compound & space group & system & functional & remark & result \\
\hline
Ni2Al3 & P-3m1 & free-standing 2.84 nm thick (10-10) film, 25 atomic layers, both faces Al-terminated, 300 K, current along [1-210] & r2SCAN meta-GGA & not checked against measurements & ballistic conductance per unit width for a Fermi level shift of -0.2 eV 19.9 G₀/nm; ballistic conductance per unit width for a Fermi level shift of -0.1 eV 18.7 G₀/nm; ballistic conductance per unit width for a Fermi level shift of +0.1 eV 19.2 G₀/nm; ballistic conductance per unit width for a Fermi level shift of +0.2 eV 19.7 G₀/nm \\
platinum & Fm$\bar{3}$m, No. 225 & free-standing (111) nanofilm (thickness 1.13 nm), 5 atomic layers thick, top surface covered by an ordered fluorine overlayer at 7.5 atoms nm⁻², T = 300 K, current ∥ [10$\bar{1}$] & r2SCAN on rescaled PBEsol geometries & not checked against measurements & ballistic conductance per unit width for a Fermi level shift of -0.2 eV 21.7 G₀/nm; ballistic conductance per unit width for a Fermi level shift of -0.1 eV 21.7 G₀/nm; ballistic conductance per unit width for a Fermi level shift of +0.1 eV 17.0 G₀/nm; ballistic conductance per unit width for a Fermi level shift of +0.2 eV 14.5 G₀/nm \\
TaAs & I41md & free-standing 2.93 nm thick (001) film, 20 atomic layers, unlike faces with the top one Ta-terminated, 300 K, current along the less conductive in-plane <100> axis & r2SCAN meta-GGA & not checked against measurements; magnetic here, unlike the bulk, perhaps spuriously & ballistic electrical conductance per unit transverse length 6.72 G₀/nm; specific ballistic conductance G$_b$/A 0.178 ×10¹⁵ S/m²; ballistic conductance per area normalized to the bulk value 4.35; conductivity normalised by its bulk value at the same constant τ 3.03; majority-spin ballistic conductance fraction G$_{maj}$/(G$_{maj}$ + G$_{min}$) 44 % \\
ruthenium & P6$_3$/mmc, No. 194 & free-standing (10$\bar{1}$0) nanofilm (thickness 1.17 nm), 10 atomic layers thick, both surfaces Ru-terminated and cut 0.78 Å above the subsurface layer, ordered H overlayer of 8.7 atoms nm⁻² on top, T = 300 K, current in the [1$\bar{2}$10] direction & r2SCAN meta-GGA & not checked against measurements; magnetic here, unlike the bulk, perhaps spuriously; functionals differ widely on its moments & ballistic conductance per unit width for a Fermi level shift of -0.2 eV 19.1 G₀/nm; ballistic conductance per unit width for a Fermi level shift of -0.1 eV 19.0 G₀/nm; ballistic conductance per unit width for a Fermi level shift of +0.1 eV 19.4 G₀/nm; ballistic conductance per unit width for a Fermi level shift of +0.2 eV 19.4 G₀/nm \\
OsAl & Pm-3m & free-standing 0.45 nm thick (100) film, 3 atomic layers, both faces Al-terminated, 300 K, current along [010] & r2SCAN meta-GGA & not checked against measurements; the relaxation wasn't fully converged; magnetic here, unlike the bulk, perhaps spuriously & ballistic electrical conductance per unit transverse length 3.68 G₀/nm; specific ballistic conductance G$_b$/A 0.635 ×10¹⁵ S/m²; ballistic conductance per area normalized to the bulk value 0.505; conductivity normalised by its bulk value at the same constant τ 0.326; majority-spin ballistic conductance fraction G$_{maj}$/(G$_{maj}$ + G$_{min}$) 70 % \\
titanium disilicide & Fddd, No. 70 & free-standing (111) nanofilm (thickness 3.1 nm), 50-atomic-layer slab, Si termination on both sides, each truncated 0.28 Å above the underlying Si layer, current in the [10$\bar{1}$] direction at 300 K, axes chosen so that a < b < c & r2SCAN meta-GGA & not checked against measurements; partly reconstructed from the ideal cut & ballistic electrical conductance per unit transverse length 17.7 G₀/nm; specific ballistic conductance G$_b$/A 0.442 ×10¹⁵ S/m²; ballistic conductance per area normalized to the bulk value 0.758; conductivity normalised by its bulk value at the same constant τ 0.503 \\
Mo3Si & Pm-3n & free-standing 0.18 nm thick (100) film, 1 atomic layer, both faces Mo/Si-terminated, 300 K, current along the less conductive in-plane <100> axis & RPBE on rescaled r2SCAN geometries & not checked against measurements; partly reconstructed from the ideal cut; functionals differ widely on its moments; very sensitive to the Fermi level & ballistic conductance per unit width for a Fermi level shift of -0.2 eV 1.22 G₀/nm; ballistic conductance per unit width for a Fermi level shift of -0.1 eV 0.621 G₀/nm; ballistic conductance per unit width for a Fermi level shift of +0.1 eV 1.00 G₀/nm; ballistic conductance per unit width for a Fermi level shift of +0.2 eV 2.32 G₀/nm \\
Pd2Al3 & P-3m1 & free-standing 0.44 nm thick (10-10) film, 4 atomic layers, both faces Al-terminated, 300 K, current along [1-210] & r2SCAN meta-GGA & not checked against measurements; very sensitive to the Fermi level & ballistic conductance per unit width for a Fermi level shift of -0.2 eV 2.11 G₀/nm; ballistic conductance per unit width for a Fermi level shift of -0.1 eV 1.28 G₀/nm; ballistic conductance per unit width for a Fermi level shift of +0.1 eV 4.46 G₀/nm; ballistic conductance per unit width for a Fermi level shift of +0.2 eV 4.64 G₀/nm \\
TaC & Fm-3m & free-standing 1.16 nm thick (111) film, 9 atomic layers, both faces Ta-terminated, 300 K, current along [1-21] & PBEsol on rescaled r2SCAN geometries & not checked against measurements & ballistic conductance per unit width for a Fermi level shift of -0.2 eV 8.11 G₀/nm; ballistic conductance per unit width for a Fermi level shift of -0.1 eV 6.54 G₀/nm; ballistic conductance per unit width for a Fermi level shift of +0.1 eV 8.03 G₀/nm; ballistic conductance per unit width for a Fermi level shift of +0.2 eV 9.19 G₀/nm \\
cobalt & P6$_3$/mmc, No. 194 & free-standing (11$\bar{2}$0) nanofilm (thickness 1.84 nm), at 300 K, for charge transport in the [1$\bar{1}$00] direction in a slab of 15 atomic planes & GGA-PBEsol & not checked against measurements; a lower magnetic state may have been missed & ballistic electrical conductance per unit transverse length 18.7 G₀/nm; specific ballistic conductance G$_b$/A 0.787 ×10¹⁵ S/m²; ballistic conductance per area normalized to the bulk value 0.724; conductivity normalised by its bulk value at the same constant τ 0.757; majority-spin ballistic conductance fraction G$_{maj}$/(G$_{maj}$ + G$_{min}$) 56 % \\
molybdenum disilicide & I4/mmm, No. 139 & free-standing (110) nanofilm (thickness 2.94 nm), 13 atomic layers thick, top surface covered by an ordered hydrogen overlayer at 5.6 atoms nm⁻², T = 300 K, current ∥ [1$\bar{1}$$\bar{1}$] & RPBE on rescaled r2SCAN geometries & not checked against measurements & ballistic conductance per unit width for a Fermi level shift of -0.2 eV 8.91 G₀/nm; ballistic conductance per unit width for a Fermi level shift of -0.1 eV 7.92 G₀/nm; ballistic conductance per unit width for a Fermi level shift of +0.1 eV 8.19 G₀/nm; ballistic conductance per unit width for a Fermi level shift of +0.2 eV 8.07 G₀/nm \\
NbAs & I41md & free-standing 1.13 nm thick (112) film, 10 atomic layers, unlike faces with the top one Nb-terminated, with 3.2 O atoms/nm² adsorbed in an ordered layer on the top face, 300 K, current along [1-10] & PBEsol on rescaled r2SCAN geometries & not checked against measurements; functionals differ widely on its moments & ballistic conductance per unit width for a Fermi level shift of -0.2 eV 1.15 G₀/nm; ballistic conductance per unit width for a Fermi level shift of -0.1 eV 1.46 G₀/nm; ballistic conductance per unit width for a Fermi level shift of +0.1 eV 2.05 G₀/nm; ballistic conductance per unit width for a Fermi level shift of +0.2 eV 2.93 G₀/nm \\
ditantalum nitride & P$\bar{3}$m1, No. 164 & free-standing (01$\bar{1}$1) nanofilm (thickness 0.47 nm), 6-atomic-layer slab, both surfaces Ta-terminated, unrelaxed spacing of 0.18 Å to the subsurface N layer, T = 300 K, transport along [2$\bar{1}$$\bar{1}$0] & r2SCAN meta-GGA & not checked against measurements & ballistic conductance per unit width for a Fermi level shift of -0.2 eV 2.64 G₀/nm; ballistic conductance per unit width for a Fermi level shift of -0.1 eV 3.00 G₀/nm; ballistic conductance per unit width for a Fermi level shift of +0.1 eV 3.99 G₀/nm; ballistic conductance per unit width for a Fermi level shift of +0.2 eV 4.37 G₀/nm \\
molybdenum phosphide & P$\bar{6}$m2, No. 187 & free-standing (11$\bar{2}$0) nanofilm (thickness 0.65 nm), 4 atomic layers thick, top surface covered by an ordered chlorine overlayer at 5.6 atoms nm⁻², T = 300 K, current ∥ [1$\bar{1}$00] & r2SCAN meta-GGA & not checked against measurements; magnetic here, unlike the bulk, perhaps spuriously; functionals differ widely on its moments; the adsorbed atoms are so close that they probably repel and overlap & ballistic conductance per unit width for a Fermi level shift of -0.2 eV 2.56 G₀/nm; ballistic conductance per unit width for a Fermi level shift of -0.1 eV 2.35 G₀/nm; ballistic conductance per unit width for a Fermi level shift of +0.1 eV 1.84 G₀/nm; ballistic conductance per unit width for a Fermi level shift of +0.2 eV 2.27 G₀/nm \\
NbP & I41md & free-standing 0.66 nm thick (112) film, 6 atomic layers, unlike faces with the top one Nb-terminated, with 3.4 N atoms/nm² adsorbed in an ordered layer on the top face, 300 K, current along [11-1] & PBEsol on rescaled r2SCAN geometries & not checked against measurements; functionals differ widely on its moments; very sensitive to the Fermi level & ballistic electrical conductance per unit transverse length 1.91 G₀/nm; specific ballistic conductance G$_b$/A 0.228 ×10¹⁵ S/m²; ballistic conductance per area normalized to the bulk value 5.92; conductivity normalised by its bulk value at the same constant τ 2.94; ballistic conductance relative to the clean film along the same crystal direction 0.561 \\
purple plague & Fm$\bar{3}$m, No. 225 & free-standing (100) nanofilm (thickness 1.1 nm), 7 atomic layers, Al-terminated on both sides, T = 300 K, transport along [001] & RPBE on rescaled r2SCAN geometries & not checked against measurements & ballistic conductance per unit width for a Fermi level shift of -0.2 eV 12.2 G₀/nm; ballistic conductance per unit width for a Fermi level shift of -0.1 eV 11.7 G₀/nm; ballistic conductance per unit width for a Fermi level shift of +0.1 eV 11.4 G₀/nm; ballistic conductance per unit width for a Fermi level shift of +0.2 eV 11.2 G₀/nm \\
CuAl2 & I4/mcm & free-standing 0.75 nm thick (101) film, 12 atomic layers, both faces Al-terminated and cut 0.34 Å above the next Cu layer, with 4.3 Cl atoms/nm² adsorbed in an ordered layer on the top face, 300 K, current along [010] & RPBE on rescaled r2SCAN geometries & not checked against measurements & ballistic conductance per unit width for a Fermi level shift of -0.2 eV 5.69 G₀/nm; ballistic conductance per unit width for a Fermi level shift of -0.1 eV 5.79 G₀/nm; ballistic conductance per unit width for a Fermi level shift of +0.1 eV 6.40 G₀/nm; ballistic conductance per unit width for a Fermi level shift of +0.2 eV 5.73 G₀/nm \\
rhodium aluminide & Pm$\bar{3}$m, No. 221 & free-standing (111) nanofilm (thickness 0.43 nm), 5 atomic layers, Al-terminated on both sides, T = 300 K, transport along [10$\bar{1}$] & PBEsol on rescaled r2SCAN geometries & not checked against measurements & ballistic electrical conductance per unit transverse length 3.29 G₀/nm; specific ballistic conductance G$_b$/A 0.595 ×10¹⁵ S/m²; ballistic conductance per area normalized to the bulk value 1.41; conductivity normalised by its bulk value at the same constant τ 0.819 \\
niobium disilicide & P6$_2$22, No. 180 & free-standing (10$\bar{1}$0) nanofilm (thickness 1.62 nm), 23-layer slab, Si-terminated on both sides, outermost Si–Si interlayer spacing 0.66 Å before relaxation, transport along [0001] at 300 K & RPBE on rescaled r2SCAN geometries & not checked against measurements & ballistic conductance per unit width for a Fermi level shift of -0.2 eV 4.55 G₀/nm; ballistic conductance per unit width for a Fermi level shift of -0.1 eV 4.50 G₀/nm; ballistic conductance per unit width for a Fermi level shift of +0.1 eV 5.06 G₀/nm; ballistic conductance per unit width for a Fermi level shift of +0.2 eV 4.15 G₀/nm \\
titanium nitride & Fm$\bar{3}$m, No. 225 & free-standing (100) nanofilm (thickness 1.06 nm), 5 atomic layers thick, top surface covered by an ordered hydrogen overlayer at 5.6 atoms nm⁻², T = 300 K, current ∥ [011] & r2SCAN meta-GGA & not checked against measurements; the adsorbed layer is unstable against desorbing as molecules & ballistic electrical conductance per unit transverse length 15.6 G₀/nm; specific ballistic conductance G$_b$/A 1.14 ×10¹⁵ S/m²; ballistic conductance per area normalized to the bulk value 0.907; conductivity normalised by its bulk value at the same constant τ 0.818; ballistic conductance relative to the clean film along the same crystal direction 0.891 \\
osmium monosilicide & Pm$\bar{3}$m, No. 221 & free-standing (111) nanofilm (thickness 0.76 nm), 9 atomic layers, Si-terminated on both sides, T = 300 K, transport along [1$\bar{2}$1] & PBEsol on rescaled r2SCAN geometries & not checked against measurements & ballistic conductance per unit width for a Fermi level shift of -0.2 eV 8.05 G₀/nm; ballistic conductance per unit width for a Fermi level shift of -0.1 eV 6.84 G₀/nm; ballistic conductance per unit width for a Fermi level shift of +0.1 eV 5.69 G₀/nm; ballistic conductance per unit width for a Fermi level shift of +0.2 eV 4.21 G₀/nm \\
platinum dialuminide & Fm$\bar{3}$m, No. 225 & free-standing (110) nanofilm (thickness 1.25 nm), at 300 K, for charge transport in the [001] direction in a slab of 6 atomic planes & PBEsol + non-self-consistent spin-orbit coupling on rescaled r2SCAN geometries & not checked against measurements & ballistic electrical conductance per unit transverse length 10.7 G₀/nm; specific ballistic conductance G$_b$/A 0.661 ×10¹⁵ S/m²; ballistic conductance per area normalized to the bulk value 0.761; conductivity normalised by its bulk value at the same constant τ 0.481 \\
Cu$_2$Al$_3$ & P$\bar{3}$m1, No. 164 & free-standing (11$\bar{2}$0) nanofilm (thickness 0.82 nm), at 300 K, for charge transport in the [0001] direction in a slab of 4 atomic planes & RPBE on rescaled r2SCAN geometries & not checked against measurements & ballistic conductance per unit width for a Fermi level shift of -0.2 eV 5.73 G₀/nm; ballistic conductance per unit width for a Fermi level shift of -0.1 eV 5.25 G₀/nm; ballistic conductance per unit width for a Fermi level shift of +0.1 eV 6.40 G₀/nm; ballistic conductance per unit width for a Fermi level shift of +0.2 eV 6.13 G₀/nm \\
cobalt monosilicide & P2$_1$3, No. 198 & free-standing (100) nanofilm (thickness 1.1 nm), 20-atomic-layer slab, both sides Co/Si-terminated and cleaved 0.87 Å above the next Co/Si plane, top side covered by an ordered N overlayer (5.2 atoms nm⁻²), at 300 K, current parallel to the more conductive in-plane <100> axis & PBEsol on rescaled r2SCAN geometries & not checked against measurements; functionals differ widely on its moments & ballistic conductance per unit width for a Fermi level shift of -0.2 eV 3.35 G₀/nm; ballistic conductance per unit width for a Fermi level shift of -0.1 eV 3.42 G₀/nm; ballistic conductance per unit width for a Fermi level shift of +0.1 eV 3.38 G₀/nm; ballistic conductance per unit width for a Fermi level shift of +0.2 eV 3.57 G₀/nm \\